First-principles data

yttrium chromium silver carbide Y2CrAgC (P4/mmm, #123), Lu(Y) defect, 1 out of 12
functional: DFT-PBEsol
substitutional energy: 0.01 eV

A15 Nb3Rh, Sc(Nb) defect, 1 out of 24
functional: DFT-PBEsol
substitutional energy: 0.03 eV